First-principles data

tetragonal IrRhPt10 (space group I4/mmm), -1.5% equibiaxial strain in (001); PET-OMAD-S (machine-learned potential); volume 14.6 Å^3/atom